* AlInO₃ [R32], neutral vacant aluminum site, 40-atom host supercell, chemical potentials taken from the elemental phases: DFT-PBE formation energy 11.3 eV
* 4H hexagonal Ag (0001) surface, 4.8 Å thick film: RPBE (remark: doubtful) density of states within about 0.2 eV of the Fermi level 0.299 states/eV per atom
* thortveitite-type In₂O₇Si₂ (110) surface, 15.4 Å thick film: PBE+D3(BJ) electron affinity 5.3 eV
* Br₆Cs₂PbSn [P4/mmm]: HSE03 calculated band gap 1.1 eV